With r²SCAN, we obtain for substitutional yttrium on an tantalum site in a-TaC (avg. over sites) (remark: a learned potential made the glass) a Bader charge of Y of 1.67 e, a Bader volume of Y of 13.0 Å³, a magnetic moment of Y of 0 μB and a distance from Y to its nearest atom of 2.36 Å.